DFT results

[LDA] rutile-phase TiO2 containing 2 In in place of Ti and 2 F in place of O per 8 formula units, lowest arrangement found, stress-free, space group Amm2, the ideal rutile cell's axes a ≤ b (remark: the same calculation in r2SCAN+rVV10 missed its lab check; undoped rutile TiO2 comes out much too soft): ω_soft (E ∥ a) = 197 cm⁻¹, ω_soft (E ∥ b) = 197 cm⁻¹, frequency of the c-polarised soft phonon = 147 cm⁻¹, soft-mode share of the a-axis lattice permittivity = 0.61, fraction of the b-axis ionic permittivity due to the soft mode = 0.61, c-axis soft-mode contribution normalized to the c-axis ionic dielectric constant = 0.16
[r2SCAN+rVV10 with PBEsol's Born charges and ε∞] (In + W)-doped rutile TiO2 (8-f.u. cell, Ti sites substituted with 2 In and 1 W), Imm2 symmetry, lowest in energy of the configurations tested, zero-stress cell, axes as in ideal rutile (a ≤ b), single domain at constant strain and 0 K (remark: this method missed its lab check; the cell is polar, so this may be a frozen ferroelectric's response; undoped rutile TiO2 comes out much too soft): b-axis large-signal dielectric constant κ for a ±1 MV/cm field swing = 81.6, induced dipole moment per unit volume along b at 1 MV/cm (dielectrically stiffer sense) = 7.12 μC cm⁻², b-axis energy storage density (ESD) at 1 MV/cm in the stiffer sense = 3.16 J/cm³, b-axis polarisation at 1 MV/cm relative to zero field (softer sense) = 7.16 μC cm⁻², stored energy density at 1 MV/cm along the b axis for the softer field polarity = 3.19 J/cm³
[RPBE//r2SCAN+rVV10] initially bare Pd(111), after adsorbing 1.3 H per nm², reaction 1/2 H2(g) → H(surface), 0.79 nm² cell (remark: r2SCAN+rVV10 missed its lab check; its electronic state is in doubt; r2SCAN+rVV10's magnetism here may be an artefact): mean reaction energy between zero coverage and this coverage = -0.34 eV
[rev-vdW-DF2//r2SCAN+rVV10] pristine Mo(110), tetrakis(dimethylamido)hafnium adsorbed on a full inhibitor layer of acetic acid (bound by AcOH → C2H3O* + O* + ½ H2; 3.9 per nm²), less one molecule per cell,, 1.54 nm² supercell (remark: not checked against measurements): molecular ΔE_ads (negative for binding) = -1.28 eV